tetragonal Pr2VO4(AsO4) in I-4m2, #119 was studied in r²SCAN+rVV10 (remark: 4f moments left out), where its net spin moment equals 0.00 μB/atom.